First-principles data

[r2SCAN] BeCdHgS3 (P3m1): electron effective mass = 0.16 m_0
[LDA] tetragonal ordered SrSe0.8Te0.2 (I4/m) (remark: doubtful): electron effective mass = 0.37 m_0
[HSE06] tetragonal LiCuAlGaSe4 (I-4): electron effective mass = 0.19 m_0
[PBEsol] monoclinic Pb8Cd2TeS3Se6 (Pm): electron effective mass = 0.19 m_0
[rVV10] monoclinic Hf2Zr3S7Se3 (Cm) (remark: doubtful): electron effective mass = 0.63 m_0
[PBEsol] Cd6MgZnS6Se2 (Fmm2): electron effective mass = 0.12 m_0
[rVV10] orthorhombic scandium oxide bromide (Pmmn) (remark: doubtful): electron effective mass = 1.65 m_0
[PBEsol] orthorhombic Li4CuNBr2 (Immm) (remark: doubtful): electron effective mass = 0.39 m_0
[optB88-vdW] tetragonal K2Li3AgV2O8 (P-4): electron effective mass = 1.65 m_0
[rVV10] MgBi2F12 (P-1): electron effective mass = 0.86 m_0
[r2SCAN+rVV10] monoclinic WMo2S3Te3 (Cm) (remark: doubtful): electron effective mass = 0.55 m_0
[WC] Cs3Ag2I (C2/c) (remark: doubtful): electron effective mass = 0.69 m_0
[r2SCAN+D3(BJ)-ATM] ZrPtSSe3 (Pm), sheet, 2 layers (remark: doubtful): electron effective mass = 0.42 m_0
[r2SCAN] tetragonal RbLiZnTe2 (I-4m2): electron effective mass = 0.20 m_0
[r2SCAN] tetragonal Ag2TlInS4 (I-4) (remark: doubtful: the gap is so narrow that the bands may be inverted): electron effective mass = 0.06 m_0
[r2SCAN] orthorhombic BaScAgS2Se (Cmcm): electron effective mass = 0.95 m_0
[LDA] Bi3SbTe6 (P21/m): electron effective mass = 0.13 m_0
[LDA] orthorhombic ZrSSe (Pmn2_1), 2D sheet, 2 layers: electron effective mass = 0.67 m_0
[r2SCAN+rVV10] Ga8Te3Se5 (Cm): electron effective mass = 0.15 m_0
[r2SCAN+rVV10] orthorhombic tin(II) oxide (Pca2_1), 2D sheet, 2 layers: electron effective mass = 0.54 m_0
[r2SCAN] monoclinic Sr2Ag2ZrS5 (C2/m): electron effective mass = 0.50 m_0
[vdW-DF2] orthorhombic LiSnBr3 (Cmc2_1): electron effective mass = 0.90 m_0
[r2SCAN+rVV10] monoclinic NaAlP2Se6 (C2): electron effective mass = 0.33 m_0
[r2SCAN] monoclinic Cd2Zn3SeSTe3 (Cm): electron effective mass = 0.12 m_0